AlZn3Ni4 [I4/mmm]
functional: SevenNet-l3i5 (machine-learned potential)
remark: without LO-TO splitting
highest phonon wavenumber at q = 0 (without LO–TO splitting): 301 cm^-1

ordered In0.25Al0.5Ga0.25As0.5Sb0.5 [Pm], -0.75% equibiaxial strain in (010)
functional: PBEsol
remark: without LO-TO splitting
highest phonon wavenumber at q = 0 (without LO–TO splitting): 356 cm^-1

ordered Ba0.5Ca0.5HfO3 [Imm2]
functional: PBEsol
remark: without LO-TO splitting
highest phonon wavenumber at q = 0 (without LO–TO splitting): 794 cm^-1

ordered In0.75Al0.25Bi [Pm]
functional: r2SCAN
remark: without LO-TO splitting
highest phonon wavenumber at q = 0 (without LO–TO splitting): 267 cm^-1

NiLa [R-3m]
functional: PET-OMat-S (machine-learned potential)
remark: without LO-TO splitting
highest phonon wavenumber at q = 0 (without LO–TO splitting): 249 cm^-1

ordered In0.5Al0.5Sb0.75As0.25 [P-4m2]
functional: PBEsol
remark: without LO-TO splitting
highest phonon wavenumber at q = 0 (without LO–TO splitting): 327 cm^-1

Cu3Co [R-3m], lattice parameters set to CoPt3 values
functional: r2SCAN
remark: without LO-TO splitting
highest phonon wavenumber at q = 0 (without LO–TO splitting): 150 cm^-1

In2Ag4La [I4/mmm]
functional: PET-MAD-S 1.6 (machine-learned potential)
remark: without LO-TO splitting
highest phonon wavenumber at q = 0 (without LO–TO splitting): 204 cm^-1

Nb3N [P-6m2], lattice parameters set to Re3N values
functional: PET-MAD-S 1.6 (machine-learned potential)
remark: without LO-TO splitting
highest phonon wavenumber at q = 0 (without LO–TO splitting): 738 cm^-1

Al3Rh [Cmcm]
functional: HSE06
remark: without LO-TO splitting
highest phonon wavenumber at q = 0 (without LO–TO splitting): 400 cm^-1

Ga3Ni2Co [P4/mmm]
functional: SevenNet-0 (machine-learned potential)
remark: without LO-TO splitting
highest phonon wavenumber at q = 0 (without LO–TO splitting): 220 cm^-1

ordered SnSe0.5Te0.5 [R-3m]
functional: PBEsol
remark: without LO-TO splitting
highest phonon wavenumber at q = 0 (without LO–TO splitting): 147 cm^-1

HfTiO4 [I41md], +2.4% uniaxial strain along [001]
functional: PET-OMat-S+D3(BJ) (machine-learned potential)
remark: without LO-TO splitting
highest phonon wavenumber at q = 0 (without LO–TO splitting): 797 cm^-1

ordered Mg0.25Zn0.25Cd0.25Hg0.25Se [I-4]
functional: LDA
remark: without LO-TO splitting
highest phonon wavenumber at q = 0 (without LO–TO splitting): 290 cm^-1

ordered In0.25Ga0.25Al0.5P [P-42m]
functional: GFN1-xTB (tight binding)
remark: without LO-TO splitting
highest phonon wavenumber at q = 0 (without LO–TO splitting): 370 cm^-1

O1-NiO2 [P-3m1]
functional: SevenNet-0+D3(BJ) (machine-learned potential)
remark: without LO-TO splitting
highest phonon wavenumber at q = 0 (without LO–TO splitting): 527 cm^-1

InSbSe3 [Cmc21], uniaxial [100] strain of -1.5%
functional: rVV10
remark: without LO-TO splitting
highest phonon wavenumber at q = 0 (without LO–TO splitting): 207 cm^-1

Al2CdTe2Se2 [C2]
functional: HSE06
remark: without LO-TO splitting
highest phonon wavenumber at q = 0 (without LO–TO splitting): 362 cm^-1

ScKSe2 [R-3m]
functional: PBEsol
remark: without LO-TO splitting
highest phonon wavenumber at q = 0 (without LO–TO splitting): 275 cm^-1

Ga6InAs5Sb2 [Imm2], -1% equibiaxial strain in (001)
functional: PET-OMAD-S (machine-learned potential)
remark: without LO-TO splitting
highest phonon wavenumber at q = 0 (without LO–TO splitting): 259 cm^-1

NbRh [P2/m], at 9 GPa
functional: r2SCAN
remark: without LO-TO splitting
highest phonon wavenumber at q = 0 (without LO–TO splitting): 228 cm^-1

SnPd2Cu [Fm-3m]
functional: HSE06
remark: without LO-TO splitting
highest phonon wavenumber at q = 0 (without LO–TO splitting): 176 cm^-1

FeCr3Mo2 [R-3m], uniaxial [11-20] strain of -1.5%
functional: PET-OMat-S (machine-learned potential)
remark: without LO-TO splitting
highest phonon wavenumber at q = 0 (without LO–TO splitting): 379 cm^-1

ScLuY6O2 [Fm-3m]
functional: MACE-MPA-0 (machine-learned potential)
remark: without LO-TO splitting
highest phonon wavenumber at q = 0 (without LO–TO splitting): 313 cm^-1